First-principles data

| Crystal | Space group | Functional | Result |
|---|---|---|---|
| Sn₇Co₂Y₃ | Cmmm, no. 65 | r²SCAN | electrons per atom (filled shells, Sn 5p) 2.7; band centre from the Fermi level (filled shells, Sn 5p) -3.22 eV |
| Sn₄PdIr₃Ca₂ | P4̄m2, no. 115 | r²SCAN | electrons per atom (filled shells, Sn 5p) 2.9; band centre from the Fermi level (filled shells, Sn 5p) -3.53 eV |
| Bi₃SbSe₆ | P2₁/m, no. 11 | HSE06 | computed band gap 1.15 eV |
| MnMg₂Tl₃Cl₉ | P3̄m1, no. 164 | r2SCAN+U+rVV10 | mean Bader basin volume (Tl) 30.4 Å³; mean Bader basin volume (Mg) 5.3 Å³; mean Bader basin volume (Mn) 10.7 Å³; mean Bader basin volume (Cl) 28.1 Å³ |